Calculated properties

Compound  Symmetry  Functional  Result
Ra2LaBiO6  I4/m  HSE  net spin moment 0.00 Bohr magnetons per atom
Bi2TeCl  R-3m  r2SCAN+rVV10  net spin moment 0.00 Bohr magnetons per atom
CaPd2AuAs  P4/nmm  r²SCAN  elastic shear modulus 36 GPa; Young's modulus 96 GPa
Li2Sc3Pd3  P4mm  GGA-PBE  average volume per atom 18.2 A^3/atom